formula; space group; case; theory; remark; result
Eu2SiN3; Cmce; (010) surface, ending in Eu over N; r²SCAN; -; μ_loc (topmost Eu atoms) 6.48 μB
HfZrO4; Pc; Al on Hf's site next to F on O's site, an ordered alloy; PBE0; -; "(0/+) level relative to the valence band maximum 1.06 eV; (-/0) level relative to the valence band maximum 5.81 eV; (2-/-) level relative to the valence band maximum 5.83 eV"
Co0.25Ni0.75O; Fm-3m; substitutionally disordered alloy; r2SCAN+U; -; "mean magnitude of ms(Co) inside atomic spheres 2.58 μB; mean magnitude of ms(Ni) inside atomic spheres 1.66 μB"
Mg1 S1 Se1 Zn1; R3m; Li_Zn defect; DD-RSH-CAM; further charges may be stable; "(-/0) level relative to the valence band maximum 0.64 eV; (-/0) level's depth below the conduction band minimum 3.22 eV"
Bi2MgS4; C2/m; (100) surface, ending in Bi over S, from the bulk band edges; r²SCAN; -; E_vac − E_CBM 2.41 eV
GaAl4P5; Imm2; (100) surface, ending in GaAl4P5 over GaAl4P5, from the bulk band edges; r²SCAN; -; valence band maximum below the vacuum level 5.87 eV
Au4Al intermetallic; P2_13; (111) face, top layer 3 Au, then 3 Au and Al; r²SCAN; -; WF 5.02 eV
ordered Ge0.5Si0.5S2; I-4; -; r²SCAN; -; "nearest-neighbour bond length d(Si–S) 2.13 angstrom; nearest-neighbour bond length d(Ge–S) 2.23 angstrom"
HfNiCuSi2 (hafnium nickel copper silicide); I-4m2; (001) face, top layer a half-occupied layer of NiCu, then Si; r²SCAN; -; surface energy per unit area 2.39 J/m^2
YPS4 (yttrium thiophosphate); I4_1/acd; Ce_Y defect, site 8b at 0 0.25 0.12, in the growth that favours it most; r2SCAN with HSE06 band edges; -; E_form (EF at midgap) 0.21 eV
Mg2HgCdSe4 (magnesium mercury cadmium selenide); I-42m; V_Cd defect; r2SCAN+rVV10 with HSE06 band edges; further charges may be stable; "ZPL energy for electron capture by the -1 charge state 0.81 eV; Franck-Condon shift dFC for capture of an electron by a center of charge -1 0.53 eV; mean phonon energy Eph for capture of an electron by the -1 charge state 21 meV; HR factor S, lower limit (e⁻ capture, charge state -1) 25.7; classical activation energy for non-radiative electron capture by a centre of charge -1 0.04 eV"
B1 Cl1 O7 Tm4; P2_1/c; Eu_Tm defect, site 4e at 0.32 0.61 0.78; HSE; 4f levels left out; "(0/+) level relative to the valence band maximum 0.25 eV; (0/+) level's depth below the conduction band minimum 6.28 eV; (-/0) level relative to the valence band maximum 3.85 eV; (-/0) level's depth below the conduction band minimum 2.68 eV; (2-/-) level relative to the valence band maximum 6.20 eV; (2-/-) level's depth below the conduction band minimum 0.34 eV"